Ca2BiNbO6 [C2/m] by HSE06 => lattice constant a 9.885 Å, lattice constant b 5.850 Å, lattice constant c 5.754 Å, density 5.725 g/cm³, mean distance to the nearest neighbour 2.087 Å, β of the conventional cell 123.6 °
YAuSi [P6_3/mmc] by LDA => theoretical band gap 0.00 eV